DFT results

With r²SCAN, we obtain for orthorhombic ScLa<sub>3</sub>O<sub>6</sub> (Cmc2<sub>1</sub>, #36) (remark: without LO-TO splitting) a top optical phonon of 639 cm⁻¹.
Calculations on rhombohedral Ag<sub>3</sub>YSe<sub>3</sub> (R-3, #148) with HSE06 + SOC yield a undoped conductivity over relaxation time (900 K) of 0.00049 ×10¹⁸ per Ω m s.
With r²SCAN, we obtain for orthorhombic CrSc<sub>2</sub>TeO<sub>8</sub> (Cmmm, #65) a net moment of 0.0 μB per atom.
With r²SCAN, we obtain for SiPN3 (Cc) (at 300 K) a frequency below which heat is carried in 100 nm grains (50%) of 183 cm-1 and a frequency below which heat is carried in 100 nm grains (90%) of 351 cm-1.
With r²SCAN+U and HSE06, we obtain for orthorhombic NiCu<sub>2</sub>O<sub>3</sub> (Pmmn, #59) a strongest infrared line of 459 cm-1, a strongest infrared line's intensity of 1185 km/mol, a total infrared intensity of 2928 km/mol and a highest polar longitudinal frequency of 623 cm-1.
Calculations on orthorhombic Ga<sub>4</sub>CaO<sub>7</sub> (Pmn2<sub>1</sub>, #31) with r²SCAN yield an electron Frohlich coupling of 2.97, an electron polaron binding of 125 meV, an electron polaron mass of 0.69 m_e and a mean longitudinal polar phonon of 41 meV.
Calculations on orthorhombic IrNdGe (Pnma, #62) with r²SCAN yield a plasma energy of 3.7 eV, a root mean square Fermi speed of 0.44 ×10⁶ m/s, a coupling weighted logarithmic mean phonon energy of 10 meV, a coupling weighted root mean square phonon energy of 12 meV, a lambda times mean square phonon energy of 95 meV² and a phonon energy below which half of lambda lies of 9.9 meV.
With r²SCAN+U, we obtain for BaMn2O(PO4)2 (C2) (at 600 K) a median speed (heat carriers along the worst direction) of 1.4 km/s and a median lifetime (heat carriers along the worst direction) of 2.8 ps.